ZrTiCo2Ir2Zn2 (P-4m2, No. 115) was studied in r2SCAN meta-GGA, where its nearest-neighbour bond length d(Co–Zn) equals 2.59 Å, its nearest-neighbour bond length d(Ir–Zn) equals 2.59 Å, its nearest-neighbour bond length d(Ti–Co) equals 2.59 Å, its nearest-neighbour bond length d(Ti–Ir) equals 2.59 Å and its nearest-neighbour bond length d(Zr–Ir) equals 2.69 Å.

Within r2SCAN meta-GGA, Ag3OF (P21/c, No. 14) is found to have a nearest-neighbour bond length d(Ag–O) of 2.09 Å and a nearest-neighbour bond length d(Ag–F) of 2.26 Å.

Within r2SCAN meta-GGA, MgAgZn (Immm, No. 71) is found to have a Zn–Zn nearest-neighbor distance of 2.52 Å, a nearest-neighbour bond length d(Ag–Zn) of 2.60 Å and a Mg–Mg nearest-neighbor distance of 2.90 Å.

C2H8Cl2N4O2Zn (P-1) was studied in r²SCAN+rVV10, where its nearest-neighbour bond length d(N–H) equals 1.01 Å, its nearest-neighbour bond length d(C–O) equals 1.27 Å, its nearest-neighbour bond length d(Zn–O) equals 1.94 Å and its nearest-neighbour bond length d(Zn–Cl) equals 2.22 Å.